Simulation summary

Formula	System	Functional	Remark	Interatomic screening function at 1.1 Å separation	Interatomic screening function at 1.2 Å separation	Interatomic screening function at 1.3 Å separation	Interatomic screening function at 1.4 Å separation	Interatomic screening function at 1.5 Å separation	Interatomic screening function at 1.6 Å separation
an isolated pair of neutral Mg and Ag atoms	lowest electronic state found, the interaction energy over the bare nuclei's repulsion	scalar-relativistic r²SCAN	not checked against measurements	0.00844	0.00584	0.00404	0.00279	0.00192	0.00129